At the DFT-PBEsol level, a neutral tellurium vacancy defect (Vac_Te) in trigonal MoReS3Te (P3m1, no. 156) (relative to the pure elements, supercell of 24 atoms) (remark: doubtful: it includes the strain energy of another functional's geometry) shows an E_form of -0.2 eV.